First-principles data

According to r2SCAN+rVV10, the (10$\bar{1}$) surface of AsBiTe$_3$ (P2$_1$/m) (terminated by 2 Te, with As beneath, from the bulk band edges) has a VBM depth below vacuum of 5.1 eV.